Crystal & Space group & Case & Method & Remark & Surface energy γ [J/m2] \\
\hline
CuSbSe & Pmn21 & (100) surface, 9.6 Å film & PET-MAD-S 1.6 (machine-learned potential) & - & 0.4 \\
Au4In2Sb & R-3m & (11-20) surface, 7.2 Å film & PBEsol & - & 0.6 \\
Au6Ag5Ge & C2/m & (010) surface, 13.0 Å film & PBEsol & - & 1.1 \\
Co2Pt & Pnma & (100) surface, 5.1 Å film & r²SCAN & - & 2.2 \\
TiAu2 & I4/mmm & (101) surface, 15.8 Å film & PET-OMat-S (machine-learned potential) & - & 1.7 \\
IrGeP & Pmn21 & (110) face, slab thickness = 10.1 Å & r²SCAN+SOC & - & 1.4 \\
Zn4Pt5Sc & P4/mmm & (110) face, slab thickness = 4.1 Å & r²SCAN+SOC & doubtful: it includes the strain energy of another functional's geometry & 1.6 \\
TiNiGe2 & P4/nmm & (101) surface, 10.1 Å film & PET-OMat-S (machine-learned potential) & - & 1.4 \\
TaNi4Ga & C2/m & (100) surface, 6.4 Å film & HSE06 & doubtful: it includes the strain energy of another functional's geometry & 1.9 \\
In3Ir2Sc3 & P-62m & (10-10) face, slab thickness = 19.2 Å & HSE06 & doubtful: it includes the strain energy of another functional's geometry & 1.6 \\
Co2Al5 & R-3m & (11-20) surface, 6.9 Å film & r²SCAN & doubtful: it includes the strain energy of another functional's geometry & 1.5 \\
Sn3InAg & C2/m & (001) face, slab thickness = 17.4 Å & r²SCAN & - & 0.5 \\
Ga2Ti3Hf & Pmc21 & (010) face, slab thickness = 8.3 Å & MS-B86bl & doubtful: it includes the strain energy of another functional's geometry & 2.1 \\
Al3Ni2Pt & P-3m1 & (10-10) face, slab thickness = 7.2 Å & PBEsol & - & 1.9 \\
NbTa2AsP2 & Amm2 & (010) face, slab thickness = 5.0 Å & vdW-DF & doubtful: it includes the strain energy of another functional's geometry & 2.2 \\
Sc5Sb4S & I4/mmm & (110) face, slab thickness = 5.7 Å & r²SCAN & - & 0.5 \\
HgZnSe2 & I-42d & (110) surface, 10.4 Å film & Stillinger-Weber (force field) & - & 0.7 \\
IrCuS2 & C2/m & (100) face, slab thickness = 5.8 Å & LDA & doubtful: it includes the strain energy of another functional's geometry & 1.1 \\
VGeSb & P4/nmm & (100) surface, 5.4 Å film & HSE06 & doubtful: it includes the strain energy of another functional's geometry & 1.2 \\
NiPd4 & I4/mmm & (101) face, slab thickness = 8.1 Å & SevenNet-0 (machine-learned potential) & - & 1.6 \\
Cs3VO2S2 & Imm2 & (100) surface, 13.0 Å film & HSE06 & doubtful: it includes the strain energy of another functional's geometry & 0.0 \\
Al2GaBP4 & P3m1 & (11-20) face, slab thickness = 3.7 Å & HSE06 & - & 0.5 \\
Sn2Al3CoY3 & P-62m & (10-10) face, slab thickness = 6.2 Å & LDA & doubtful: it includes the strain energy of another functional's geometry & 1.3 \\
K2NiF4-type dicalcium silicate & - & (001) face, slab thickness = 17.4 Å & PBEsol & - & 0.8 \\
LiRuO3 & R-3c & (11-20) surface, 5.1 Å film & PBEsol & - & 1.2 \\
Rh3NbTi2 & P4/mmm & (110) face, slab thickness = 8.2 Å & PET-MAD-S 1.6 (machine-learned potential) & - & 2.1 \\
IrRu2Si3 & P4/mmm & (110) face, slab thickness = 6.3 Å & PET-OMAD-S (machine-learned potential) & - & 1.4 \\
NbHfAlO6 & P42nm & (100) face, slab thickness = 7.0 Å & MACE-MPA-0 (machine-learned potential) & - & 1.0 \\
CuPt5 & C2/m & (110) face, slab thickness = 10.7 Å & vdW-DF3-opt1 & doubtful: it includes the strain energy of another functional's geometry & 2.2 \\
IrTaSr & P4/nmm & (100) face, slab thickness = 6.8 Å & r²SCAN & - & 1.5 \\
ZnCa2O3 & Cmc21 & (100) face, slab thickness = 11.2 Å & r²SCAN & - & 0.9 \\
Zn8Cu & I4/mmm & (100) face, slab thickness = 8.0 Å & r²SCAN & - & 1.0 \\